Computed values

crystal  system  method  remark  result
amorphous Ga-Zn-O with Ga:Zn = 1:5  Zn atom (bonded to 4 O; 3.11 Å from the defect) at an O vacancy (charge +2; the missing O was bonded to 5 Zn; nearest metals Zn at 2.3 Å, Zn at 2.3 Å, Zn at 2.4 Å, Zn at 2.6 Å and Zn at 2.7 Å)  LAK on r2SCAN geometries  such values missed their lab check; a learned potential made the glass; includes a lasting rearrangement of the glass  ⁶⁷Zn quadrupolar coupling constant C_Q 13.3 MHz
amorphous In-Zn oxide (In:Zn = 1:5)  Zn atom (bonded to 4 O; 2.77 Å from the defect) at an O vacancy holding two H (charge +2; as one H on metal and a hydroxyl; the missing O was bonded to 4 Zn; nearest metals Zn at 1.9 Å, Zn at 2.0 Å, Zn at 2.2 Å, Zn at 2.4 Å and Zn at 2.7 Å)  LAK on r2SCAN geometries  such values missed their lab check; a learned potential made the glass  ⁶⁷Zn quadrupolar coupling constant C_Q 21.1 MHz
amorphous Ga-Zn-O with Ga:Zn = 1:2  Zn atom (bonded to 4 O at 1.92 to 2.02 Å), sample 7, generated by quenching, no defect introduced  r2SCAN with semicore states  such values missed their lab check; a learned potential made the glass  ⁶⁷Zn quadrupolar coupling constant C_Q 23.1 MHz
amorphous In-Ga-Zn oxide (In:Ga:Zn = 2:1:3)  Zn atom (bonded to 4 O; to 5 O without the defect; 2.65 Å from the defect) at interstitial H (charge -1; as a hydroxyl; nearest metals Zn at 2.3 Å, In at 2.5 Å, Zn at 2.6 Å, In at 2.8 Å and In at 2.8 Å)  HSE06 on r2SCAN geometries  such values missed their lab check; a learned potential made the glass; it may ionize in a larger cell; metals trap two of the electrons, and in HSE06 such forms are almost never as stable as charge +1  ⁶⁷Zn quadrupolar coupling constant C_Q 35.2 MHz
amorphous In-Zn-O with In:Zn = 1:3  Zn atom (bonded to 5 O; 3.41 Å from the defect) at an O vacancy holding one H (charge -1; as H on metal; the missing O was bonded to 2 In and 2 Zn; nearest metals Zn at 1.9 Å, In at 1.9 Å, Zn at 2.1 Å, In at 2.4 Å and Zn at 2.7 Å)  r2SCAN  such values missed their lab check; a learned potential made the glass; it may ionize in a larger cell; metals trap two of the electrons, and in HSE06 such forms are almost never as stable as charge +1  ⁶⁷Zn quadrupolar coupling constant C_Q 25.7 MHz; η_Q 0.27
amorphous Ga-Zn-O with Ga:Zn = 1:1  Zn atom (bonded to 4 O; 2.80 Å from the defect) at interstitial H (charge +1; as a hydroxyl; nearest metals Ga at 2.4 Å, Zn at 2.7 Å, Ga at 2.8 Å, Zn at 2.8 Å and Ga at 3.4 Å)  LAK on r2SCAN geometries  such values missed their lab check; a learned potential made the glass  ⁶⁷Zn quadrupolar coupling constant C_Q -14.4 MHz
amorphous Ga-Zn oxide (Ga:Zn = 2:1)  Zn atom (bonded to 4 O; 3.71 Å from the defect) at an O vacancy holding one H (charge -1; as H on metal; the missing O was bonded to 3 Ga; nearest metals Ga at 1.2 Å, Ga at 1.8 Å, Ga at 2.8 Å, Ga at 2.9 Å and Zn at 3.5 Å)  HSE06 on r2SCAN geometries  such values missed their lab check; a learned potential made the glass; metals trap two of the electrons; the sign means little, as η is near 1  ⁶⁷Zn quadrupolar coupling constant C_Q -28.2 MHz
amorphous In-Ga-Zn-O (In:Ga:Zn = 1:3:6)  Zn atom (bonded to 5 O; 3.70 Å from the defect) at an O vacancy (charge +2; the missing O was bonded to 1 Ga and 2 Zn; nearest metals Zn at 2.3 Å, Zn at 2.4 Å, Ga at 2.5 Å, Zn at 2.9 Å and Ga at 3.0 Å)  HSE06 on r2SCAN geometries  such values missed their lab check; a learned potential made the glass  ⁶⁷Zn quadrupolar coupling constant C_Q 14.2 MHz
amorphous In-Zn-O with In:Zn = 1:2  Zn atom (bonded to 4 O; 3.31 Å from the defect) at an O vacancy (charge 0; the missing O was bonded to 1 In and 3 Zn; nearest metals Zn at 1.7 Å, Zn at 1.8 Å, In at 2.2 Å, Zn at 2.7 Å and In at 3.0 Å)  r2SCAN  such values missed their lab check; a learned potential made the glass; it may ionize in a larger cell; includes a lasting rearrangement of the glass  ⁶⁷Zn quadrupolar coupling constant C_Q 7.3 MHz; η_Q 0.41
amorphous In-Ga-Zn-O (In:Ga:Zn = 1:1:4)  Zn atom (bonded to 4 O; 3.13 Å from the defect) at an O vacancy holding one H (charge -1; as H on metal; the missing O was bonded to 1 Ga and 2 Zn; nearest metals Ga at 1.6 Å, Zn at 1.7 Å, Zn at 2.3 Å, Zn at 3.1 Å and Zn at 3.2 Å)  r2SCAN  such values missed their lab check; a learned potential made the glass; metals trap two of the electrons, and in HSE06 such forms are almost never as stable as charge +1  ⁶⁷Zn quadrupolar coupling constant C_Q 44.3 MHz; η_Q 0.13
amorphous In-Ga-Zn oxide (In:Ga:Zn = 1:1:2)  Zn atom (neighbours O at 1.94, 1.99 and 2.04 Å; H at 1.64 Å; nearest metal Zn at 2.70 Å; 1.64 Å from the defect) at an O vacancy with one H 2.1 Å away (charge -1; as H on metal; the missing O was bonded to 2 Ga and 1 Zn; the metals nearest to the vacant site are Ga at 1.4 Å, Ga at 1.4 Å, Zn at 2.1 Å, In at 3.1 Å and Zn at 3.1 Å)  LAK on r2SCAN geometries  such values missed their lab check; a learned potential made the glass; metals trap two of the electrons, and in HSE06 such forms are almost never as stable as charge +1  ⁶⁷Zn quadrupolar coupling constant C_Q -22.4 MHz; η_Q 0.47